{"compound": "orthorhombic Nb6AgPd3", "space_group": "Amm2, #38", "method": "optB88-vdW", "DOS within ~0.2 eV of E_F [states/eV per atom]": 0.769}